Simulation summary

RbInPo in No. 63, (001) facet, 5.5 Å thick by HSE => calculated band gap 1.40 eV
ordered CoGa0.75Al0.25 in No. 123 by r²SCAN => lowest zone-centre optic mode frequency (negative when imaginary) 106.4 cm⁻¹